First-principles data

H atom loss from gaseous CuHCl to form CuCl was studied in B2GP-PLYP-D3(BJ)//ωB97X-D3(BJ) (remark: not checked against measurements; the double hybrid and the other functionals disagree), where its ΔE_diss(0 K) equals 0.83 eV.
the gas-phase dissociation GeMe3(SiMe3) → GeMe2(SiMe3) + CH3 was studied in r2SCAN-D4//ωB97X-D3(BJ) (remark: not checked against measurements), where its ΔE_diss(0 K) equals 2.99 eV.
Within CCSD(T)//ωB97X-D3(BJ), the gas-phase dissociation RhMe3 → RhMe2 + CH3 (remark: not checked against measurements) is found to have a ΔE_diss(0 K) of 2.55 eV.
Within CCSD(T)//ωB97X-D3(BJ), bond scission in a free InBr3(CO) molecule to form InBr3 and CO (remark: not checked against measurements) is found to have a ΔE_diss(0 K) of 0.30 eV.